RuSbP (Pmn21) by GGA-PBEsol (remark: without LO-TO splitting) → highest Γ-point phonon frequency 433 1/cm
MnBiS₂Br (#12) by TASK (remark: not the ground state) → maximum spin magnetic moment on a single atom 4.602 μ_B
Sc₃Rh₄Cu(101̄0) surface (#166), 6.4 Å thick by SOGGA (remark: doubtful: it includes the strain energy of another functional's geometry) → surface energy per unit area 2.21 J/m^2
Li2TiN2 (P-3m1), neutral Ti vacancy, 45-atom cell, from the pure elements by r²SCAN → energy of formation 11.29 eV
6H-ZnS by HSE06 → calculated maximum gap around the Fermi energy 3.408 eV, calculated E_gap (HOMO-LUMO) 3.408 eV; vs measured: band gap 3.84 eV (6H)
Hf3S2SeTe3 (R3), sheet, 4 layers by r²SCAN+D3(BJ) → EA 4.72 eV
MgCdZn₄O₆ (#12) by GGA-PBEsol (remark: doubtful) → mean electronic dielectric constant ε∞ 5.282, mean long-wavelength refractive index 2.298
TiMnSb(100) surface (#62), 13.4 Å thick by BEEF-vdW (remark: doubtful: it includes the strain energy of another functional's geometry) → surface energy per unit area 1.10 J/m^2
Ni₈Zn₃Hg₃Ge₂ (#38) by LDA (remark: doubtful: it includes the strain energy of another functional's geometry) → alloy formation enthalpy from the I4/mmm parent compounds Ni₄Zn₃Ge and Ni₄Hg₃Ge 58.51 meV/atom
Ba3WO6 (C2/m), (010) surface, 9.1 Å film by PET-MAD-S 1.6 (machine-learned potential) → surface energy per unit area 0.96 J/m^2
Sc₄Si₃GeO₁₄ (#166) by HSE06 → photon energy at which the absorption coefficient reaches 10 μm⁻¹ 6.426 eV, reflectivity at 589 nm 10.50 %, n(589 nm) 1.959, 589 nm extinction coefficient 0.000, n(193 nm) 2.555, 193 nm extinction coefficient 0.149
SrMg₃ZnO₅ (#8) by rigid-ion Morse (force field) → arithmetic mean of the Voigt and Reuss shear moduli 63.15 GPa, Young's modulus (Voigt–Reuss–Hill average) 157.4 GPa, maximum zone-centre vibrational frequency of the computational cell 686.7 1/cm, isotropic Poisson ratio (VRH) 0.246, longitudinal sound velocity vl (polycrystalline) 6.442 km s⁻¹, aggregate shear-wave velocity VS 3.739 km s⁻¹